Calculated properties

compound & theory & remark & result \\
\hline
BaTiSi₃O₉(0001) [P-6c2] on top of CrBr₃(0001) [R-3] & r2SCAN+rVV10 & - & work of separation 0.236 J/m²; shortest distance across 3.09 Å; interface dipole 0.0298 eV \\
Fd-3m LiZn(111) on Cm AlGa3N4(010) [wurtzite (11-20)] & r2SCAN+rVV10 & this method failed a lab check: work of separation & work of separation 1.56 J/m² \\
Pa(101) [I4/mmm] on top of TiC(100) [Fm-3m] & r2SCAN+rVV10 & - & work of separation 3.42 J/m²; shortest distance across 2.42 Å; contact potential -1.03 eV \\
Cmcm Hf3AlN(021) on I41/amd BaCu2O2(101) & r2SCAN+rVV10 & this method failed a lab check: work of separation & work of separation 1.97 J/m² \\
La(0001) [P6₃/mmc] on top of Au(111) [Fm-3m], coincidence cell 2 & r2SCAN+rVV10 & - & work of separation 3.09 J/m²; shortest distance across 2.90 Å; contact potential -1.89 eV \\
MgCu₂(110) [Fd-3m] on top of PrHg(110) [Pm-3m] & r2SCAN+rVV10 & - & work of separation 2.35 J/m²; shortest distance across 2.56 Å; contact potential 0.731 eV \\
Pd(100) [Fm-3m] on top of LaCuOS(102) [P4/nmm] & r2SCAN+rVV10 & this method failed a lab check: work of separation & work of separation 1.97 J/m² \\
Fm-3m Pt(111) on Pnma ThS2(001) & r2SCAN+rVV10 & this method failed a lab check: work of separation & work of separation 2.16 J/m² \\
Ti₂O(0001) [P-3m1] on top of YOF(0001) [R-3m] & r2SCAN+rVV10 & this method failed a lab check: work of separation & work of separation 0.979 J/m² \\
CoAl(110) on Sr-ended SrHfO3(010) (orthorhombic perovskite structure) & r2SCAN+rVV10 & this method failed a lab check: a work of adhesion's change between two substrates & work of separation 0.980 J/m²; work of adhesion (at most twice the metal's surface energy) 0.979 J/m²; contact angle 129 degrees \\
HfZrO₄(001) [P2₁] [ferroelectric hafnia (100)] on top of TaON(100) [P2₁/c], coincidence cell 2 & r2SCAN+rVV10 & - & work of separation 2.95 J/m²; shortest distance across 1.97 Å; interface dipole -0.141 eV \\
Fd-3m NdPt2(110) on P63/mcm Hf5Al3N(10-10) & r2SCAN+rVV10 & - & work of separation 3.75 J/m²; shortest distance across 2.67 Å; contact potential -0.524 eV \\